compound & symmetry & functional & result & lab value \\
\hline
Ge4 Pd4 Y3 & Immm & r²SCAN & density 7.95 g/cm³; energy above competing phases -2 meV/atom; cohesive energy 4.98 eV/atom; states at Fermi level 0.56 per eV per atom & - \\
Ag2 Ba1 Se4 Sn1 & I222 & GGA-PBE & density 5.56 g/cm³; energy above competing phases -30 meV/atom; cohesive energy 3.32 eV/atom & density = 5.88 g/cm³ (orthorhombic, X-ray density) \\